Simulation summary

Fe₃In (Fm3̄m, #225); PBEsol; energy of formation 0.2 eV per atom
NaLi₂Rh₃O₆ (R3̄, #148); HSE06; energy of formation -1.3 eV per atom
ordered In₂Si₀.₅Ge₀.₅S₅ (P1, #1); PET-OMat-S (machine-learned potential); energy of formation -0.5 eV per atom
Mn2Cr3GaS8 (R-3m); PBEsol (remark: not the ground state); energy of formation -0.7 eV per atom
C6Cl2Sb2S4 (P21/c); r2SCAN+D3(BJ)-ATM (remark: doubtful: it includes the strain energy of another functional's geometry); energy of formation 0.1 eV per atom
Hf₂CSe MAX phase; LDA (remark: doubtful: it includes the strain energy of another functional's geometry); energy of formation -1.3 eV per atom
CaLa₂IrO₆ (R3̄, #148); GAM; energy of formation -2.2 eV per atom
Cd₇Cu (Cmmm, #65); PET-MAD-S 1.6 (machine-learned potential); energy of formation 0.0 eV per atom
infinite-layer SrCuO₂; SevenNet-l3i5 (machine-learned potential); energy of formation -1.7 eV per atom
Pt3Cu5 (I-4m2); LDA (remark: doubtful: it includes the strain energy of another functional's geometry); energy of formation -0.1 eV per atom
Ti2WP2 (P4/mbm); vdW-DF2; energy of formation -0.6 eV per atom
La₃Rh₂CdGa₂ (Amm2, #38); r2SCAN; energy of formation -0.7 eV per atom
SrAg₂Te₂ (I4/mmm, #139); rev-vdW-DF2; energy of formation -0.7 eV per atom
In₂ZrCl₆ (P3̄1m, #162); r2SCAN+rVV10; energy of formation -1.6 eV per atom
NbSn2Se2Te4 (P3m1); PET-OMat-S (machine-learned potential) (remark: doubtful: it includes the strain energy of another functional's geometry); energy of formation -0.2 eV per atom
Ti₄NbGa₃ (I4/mmm, #139); PBEsol; energy of formation -0.4 eV per atom
Sr₂RhFeSi₂ (P4̄m2, #115); SevenNet-0 (machine-learned potential) (remark: doubtful: it relaxed to a cell whose proportions differ from the given one's by over 8%); energy of formation -0.6 eV per atom
MoTiSiC₃ (P3m1, #156); PBEsol; energy of formation 0.1 eV per atom
BaIrGeO₆ (P312, #149); N12; energy of formation -1.5 eV per atom
Cs2LiCoC6N6 (Fm-3m); PET-OMat-S (machine-learned potential); energy of formation -0.3 eV per atom
Rb2UBr6 (Fm-3m); r2SCAN; energy of formation -2.0 eV per atom
Ru₂NiSnSi₂ (P4/mmm, #123); SevenNet-l3i5 (machine-learned potential) (remark: doubtful: it relaxed to a cell whose proportions differ from the given one's by over 8%); energy of formation -0.4 eV per atom
HfV₂WO₁₀ (P4, #75); AM05 (remark: doubtful: it includes the strain energy of another functional's geometry); energy of formation -2.4 eV per atom
C6H8N2O2S (P21/c); HSE06+D3(BJ) (remark: doubtful: it includes the strain energy of another functional's geometry); energy of formation -0.3 eV per atom
Zr₄TaC₅ (I4/m, #87); AM05 (remark: doubtful: it includes the strain energy of another functional's geometry); energy of formation -0.9 eV per atom
Sc₄NiAu₂Ga (R3̄m, #166); MACE-MPA-0 (machine-learned potential); energy of formation -0.7 eV per atom
IrTl₂PO₈ (Cmmm, #65); LAK (remark: doubtful: it includes the strain energy of another functional's geometry); energy of formation -1.1 eV per atom
Mo₃Ta₅ (P4/mmm, #123); PBEsol; energy of formation -0.2 eV per atom
ordered Sn₀.₄Si₀.₆ (Imma, #74); AM05 (remark: doubtful: it includes the strain energy of another functional's geometry); energy of formation 0.1 eV per atom
Cu₃Pb (Pmmn, #59); PBEsol; energy of formation 0.2 eV per atom
CoB₂PbO₆ (R3̄, #148); PBEsol (remark: doubtful: the run may have ended in a false, metastable or unconverged electronic or spin state); energy of formation -1.7 eV per atom
Cu₇AgIn (Imm2, #44); MACE-MPA-0 (machine-learned potential); energy of formation 0.0 eV per atom